rSCAN gives Mn2CoGe (F-43m) (-3% biaxial strain in the (001) plane) (remark: doubtful: the run may have ended in a false, metastable or unconverged electronic or spin state) a density of electronic states g(E) within roughly 0.2 eV on either side of the Fermi level of 0.516 states/eV per atom, a mean Fermi speed of 4.034 10⁵ m/s, a near-E_F spin polarization of -26.44 % and a largest atomic spin magnetic moment of 3.726 μB.
RS-DDH gives SrCaNI (R3m, rhombohedral) a theoretical electronic band gap of 3.33 eV.
DFT-HSE06 predicts that Ca₂AlSbO₆ (C2/m, monoclinic) (remark: without LO-TO splitting) has a highest optical phonon frequency at Γ of 816 cm⁻¹.
DFT-PBEsol gives tetragonal BaNi2As2 (I4/mmm) a ΔH_f of -0.70 eV atom⁻¹.
RPA@r2SCAN gives the tantalum germanide TaGe₂ (I4/mmm, tetragonal) a ΔH_f of -0.19 eV atom⁻¹.
rVV10 predicts that Bi7AsS12 (Pm) has a ΔH_f of -0.46 eV atom⁻¹.
HISS predicts that Zn₂Sn₂AsBi₂Sb (P1, triclinic) has a formation energy referenced to the C2 phases of Zn₂Sn₂AsSb₃ and Zn₂Sn₂AsBi₃ of -0.239 meV per atom.
rVV10 gives InAlGa₂TeSe₃ (Cm, monoclinic) an average volume per atom of 28.6 Å³/atom.